{"formula": "MoP/c-BN(001)", "xc": "r²SCAN with HSE06 band edges", "remark": "this method failed its lab check", "ΦBn [eV]": 2.90, "ΦBp [eV]": 2.88}
{"formula": "β-Al0.75In0.5Ga0.75O3/β-Al0.25In0.5Ga1.25O3 interface on β-Al0.75In0.5Ga0.75O3(001)", "xc": "a dielectric-dependent hybrid+SOC", "CBO (β-Al0.25In0.5Ga1.25O3 relative to β-Al0.75In0.5Ga0.75O3) [eV]": -0.194, "calculated energy gap of β-Al0.75In0.5Ga0.75O3 [eV]": 4.942, "calculated energy gap of β-Al0.25In0.5Ga1.25O3 [eV]": 4.629}
{"formula": "Pm-3m ZrRu(110) on Imm2 SrSi6N8(100)", "xc": "r²SCAN+rVV10 with HSE06 band edges", "remark": "this method failed a lab check: a barrier's change between two metals on one substrate", "ΦBn [eV]": 1.55, "ΦBp [eV]": 2.89}
{"formula": "Ru(0001) on LaInO3(010) (orthorhombic perovskite structure)", "xc": "r²SCAN+rVV10", "separation between the metal and substrate slabs [Å]": 1.89}
{"formula": "Nb3B4(001) [Immm] grown on ZrO2(100) [Pca2_1]", "xc": "r²SCAN+rVV10", "closest atomic contact across the interface [Å]": 2.01, "interface dipole barrier [eV]": -0.55}
{"formula": "Ti-terminated Ti5Si3(10−11) with a Zn(0001) overlayer", "xc": "r²SCAN+rVV10", "remark": "this method failed its lab check", "work of interfacial separation per unit area [J/m²]": 2.61, "work of adhesion (capped at twice the metal surface energy) [J/m²]": 1.15, "wetting angle θ [°]": 0}
{"formula": "Zn0.9375Mg0.0625Se/Ge on Ge(110)", "xc": "HSE06+SOC", "VBO (Zn0.9375Mg0.0625Se relative to Ge) [eV]": -1.612, "calculated energy gap of Zn0.9375Mg0.0625Se [eV]": 2.373, "calculated energy gap of Ge [eV]": 0.716}
{"formula": "P4/mmm TiAl(001) on P212121 BaGeO3(001)", "xc": "r²SCAN+rVV10", "remark": "this method failed a lab check: work of separation", "interface separation energy [J/m²]": 1.66}
{"formula": "Pnnm PtO2(110) on Fm-3m CsH(100)", "xc": "r²SCAN+rVV10 with HSE06 band edges", "VBO (PtO2 relative to CsH) [eV]": -1.16, "CBO (PtO2 relative to CsH) [eV]": -2.27}
{"formula": "WN/AlGaAs2(001)", "xc": "r2SCAN meta-GGA", "interface energy [J/m²]": -1.73}
{"formula": "MgB2(10-11) [P6/mmm] grown on YScO3(100) [Pnma]", "xc": "r²SCAN+rVV10", "remark": "this method failed a lab check: work of separation", "interface separation energy [J/m²]": 1.62}
{"formula": "P63/mmc Cr2AlC(0001) on Fm-3m ZrO2(111)", "xc": "r²SCAN+rVV10", "closest atomic contact across the interface [Å]": 1.99, "interface dipole barrier [eV]": 0.75}